| Compound | Space group | System | Theory | Remark | Result |
|---|---|---|---|---|---|
| CdCoOS | P4/nmm | - | PBEsol | - | near-Fermi-level density of states (DOS, window half-width ≈ 0.2 eV) 0.659 states/eV per atom; spin polarization around the Fermi energy -25.22 %; largest atomic spin magnetic moment 0.768 μB |
| Lu3PbC (lutetium lead carbide) | Pm-3m | on the lattice of Lu3SnC | HSE06 | - | near-Fermi-level density of states (DOS, window half-width ≈ 0.2 eV) 0.343 states/eV per atom |
| CoIr2In3 | P-3m1 | on the lattice of CoNi2In3 | MS1 | - | near-Fermi-level density of states (DOS, window half-width ≈ 0.2 eV) 0.352 states/eV per atom; spin polarization around the Fermi energy 35.81 %; largest atomic spin magnetic moment 1.466 μB |
| Mg4ScAg5 | P4/mmm | - | LAK | - | near-Fermi-level density of states (DOS, window half-width ≈ 0.2 eV) 0.383 states/eV per atom |
| NiCoSi (nickel cobalt silicide) | P4/nmm | - | PBEsol+SOC | - | near-Fermi-level density of states (DOS, window half-width ≈ 0.2 eV) 1.055 states/eV per atom; largest atomic spin magnetic moment 0.346 μB; largest absolute orbital contribution to an atom's magnetic moment 0.025 μB |
| BaLa2Ir | R-3m | +0.5% biaxial strain in the (0001) plane | r²SCAN+SOC | - | near-Fermi-level density of states (DOS, window half-width ≈ 0.2 eV) 0.890 states/eV per atom; elastic strain energy 0.373 meV/atom; direction-averaged in-plane stress σ_ip (positive for tension) 0.298 GPa |
| WRh2Al | P4/mmm | - | vdW-DF-cx | - | near-Fermi-level density of states (DOS, window half-width ≈ 0.2 eV) 0.311 states/eV per atom; Fermi velocity averaged over the Fermi surface 5.981 10⁵ m/s |
| Nb5W4Co intermetallic | P4/mmm | +3% biaxial strain in the (100) plane | PBEsol | not the ground state; doubtful | near-Fermi-level density of states (DOS, window half-width ≈ 0.2 eV) 0.778 states/eV per atom; elastic strain energy 33.52 meV/atom; direction-averaged in-plane stress σ_ip (positive for tension) 10.65 GPa |
| CuMoFe2Pt4 | P4/mmm | +0.75% biaxial strain in the (001) plane | TM | - | near-Fermi-level density of states (DOS, window half-width ≈ 0.2 eV) 0.602 states/eV per atom; spin polarization around the Fermi energy -16.11 %; largest atomic spin magnetic moment 3.001 μB |
| Y3Lu3Al2N (yttrium lutetium aluminum nitride) | Fmm2 | - | HSE06 | - | near-Fermi-level density of states (DOS, window half-width ≈ 0.2 eV) 0.692 states/eV per atom |
| Ti3WCo2Ge3 | Amm2 | - | HSE06 | - | near-Fermi-level density of states (DOS, window half-width ≈ 0.2 eV) 0.386 states/eV per atom |
| Ti2Au2C (titanium gold carbide) | R-3m | - | LDA | - | near-Fermi-level density of states (DOS, window half-width ≈ 0.2 eV) 0.482 states/eV per atom |
| TiPd2 intermetallic | I4/mmm | +3% uniaxial strain along [100] | r²SCAN | - | near-Fermi-level density of states (DOS, window half-width ≈ 0.2 eV) 0.530 states/eV per atom; Fermi velocity averaged over the Fermi surface 3.852 10⁵ m/s; elastic strain energy -4.062 meV/atom; tension-positive uniaxial stress -1.097 GPa |
| SrAg2Si2 (strontium silver silicide) | I4/mmm | +2% biaxial strain in the (001) plane, other dimensions held | r²SCAN+D3(BJ) | - | near-Fermi-level density of states (DOS, window half-width ≈ 0.2 eV) 0.306 states/eV per atom |
| La3In2Ga intermetallic | P-3m1 | +0.8% biaxial strain in the (11-20) plane | PBEsol | - | near-Fermi-level density of states (DOS, window half-width ≈ 0.2 eV) 0.605 states/eV per atom; elastic strain energy 1.248 meV/atom; direction-averaged in-plane stress σ_ip (positive for tension) 0.874 GPa |
| Fe4Pt4Ni intermetallic | I4/mmm | at 4 GPa | r²SCAN | - | near-Fermi-level density of states (DOS, window half-width ≈ 0.2 eV) 0.844 states/eV per atom; spin polarization around the Fermi energy -64.46 %; largest atomic spin magnetic moment 3.100 μB |
| PtS4Se2Ta2 | C2/m | +1.2% uniaxial strain along [010] | OFR2 | - | near-Fermi-level density of states (DOS, window half-width ≈ 0.2 eV) 0.140 states/eV per atom |
| Ru7Pt intermetallic | Fmm2 | +1% uniaxial strain along [010] | r²SCAN | - | near-Fermi-level density of states (DOS, window half-width ≈ 0.2 eV) 0.862 states/eV per atom; elastic strain energy 2.414 meV/atom; tension-positive uniaxial stress 5.673 GPa |
| Y4N3 (yttrium nitride) | R-3m | at 4 GPa | r²SCAN | - | near-Fermi-level density of states (DOS, window half-width ≈ 0.2 eV) 0.238 states/eV per atom |
| Cu4Sn2BiSb (copper tin bismuth antimonide) | F222 | - | r²SCAN | - | near-Fermi-level density of states (DOS, window half-width ≈ 0.2 eV) 0.420 states/eV per atom |
| CoNi4Ag3 intermetallic | P4mm | - | v2-sregTM | - | near-Fermi-level density of states (DOS, window half-width ≈ 0.2 eV) 0.871 states/eV per atom; spin polarization around the Fermi energy -62.97 %; largest atomic spin magnetic moment 1.902 μB |
| Pt3C | P6322 | - | LDA | - | near-Fermi-level density of states (DOS, window half-width ≈ 0.2 eV) 0.549 states/eV per atom |
| MgZrPd2 | Cmmm | +1.5% biaxial strain in the (100) plane | LDA | - | near-Fermi-level density of states (DOS, window half-width ≈ 0.2 eV) 0.668 states/eV per atom |
| SrMgAg2In2 | P-3m1 | +1% biaxial strain in the (0001) plane | PBEsol | - | near-Fermi-level density of states (DOS, window half-width ≈ 0.2 eV) 0.437 states/eV per atom; direction-averaged in-plane stress σ_ip (positive for tension) 1.311 GPa |
| BCCr4 | I422 | +0.8% biaxial strain in the (001) plane | PBEsol | - | near-Fermi-level density of states (DOS, window half-width ≈ 0.2 eV) 0.854 states/eV per atom; elastic strain energy 2.082 meV/atom; direction-averaged in-plane stress σ_ip (positive for tension) 4.657 GPa |
| WTi5Al2 intermetallic | P-4m2 | - | HSEsol | - | near-Fermi-level density of states (DOS, window half-width ≈ 0.2 eV) 0.718 states/eV per atom; spin polarization around the Fermi energy 46.41 %; largest atomic spin magnetic moment 0.797 μB |
| Sr4CuAg3Zn2 intermetallic | Cm | -1% biaxial strain in the (001) plane | PBEsol | doubtful | near-Fermi-level density of states (DOS, window half-width ≈ 0.2 eV) 0.515 states/eV per atom |
| D019 Co3W | - | +1.6% biaxial strain in the (10-10) plane | MS1 | - | near-Fermi-level density of states (DOS, window half-width ≈ 0.2 eV) 0.519 states/eV per atom; spin polarization around the Fermi energy 18.87 %; largest atomic spin magnetic moment 0.833 μB |
| PtCu3Al6 intermetallic | P3m1 | -1.2% biaxial strain in the (0001) plane | revTPSS | - | near-Fermi-level density of states (DOS, window half-width ≈ 0.2 eV) 0.277 states/eV per atom |
| SrAg4 intermetallic | I4/mmm | - | TPSS | - | near-Fermi-level density of states (DOS, window half-width ≈ 0.2 eV) 0.361 states/eV per atom |
| AuAg4CuSn4 intermetallic | Pm | at 4 GPa | PBEsol | - | near-Fermi-level density of states (DOS, window half-width ≈ 0.2 eV) 0.312 states/eV per atom |
| HfPd2Se6 (hafnium palladium selenide) | C2/m | - | rev-vdW-DF2 | - | near-Fermi-level density of states (DOS, window half-width ≈ 0.2 eV) 0.164 states/eV per atom |